First-principles data

Calculations on PbGa₃Te₄ in C2/m, monoclinic with HSE yield a calculated band gap of 0.95 eV. Calculations on HgCdAs₄ in F222, orthorhombic with r²SCAN+rVV10 yield a calculated band gap of 0.00 eV. With r²SCAN, we obtain for the (001) Fe₂Co surface in P4/mmm, tetragonal a surface energy γ of 2.81 J m⁻². With HSE, we obtain for Cr₂Zr₂TiO₁₂ in P1̄, triclinic a calculated band gap of 3.55 eV.